At the r2SCAN level, Al1 B2 Nb2 in Cmmm (remark: the magnetic order is undecided) shows a net moment of 0.09 μB per atom.
At the r2SCAN level, Br5 La1 Sr1 in P6<sub>3</sub>/m shows an electronic permittivity by r2SCAN of 3.80.
According to r2SCAN+rVV10 with independent particles and HSE06's gap, at long wavelengths, Ba1 Na1 P1 in P4/nmm has a long-wave birefringence by independent particles of 0.076 and a long-wave refractive index by independent particles of 2.75.
At the r2SCAN level, Hg1 Mg8 Pd1 in P4/mmm shows a net moment of 0.00 μB per atom.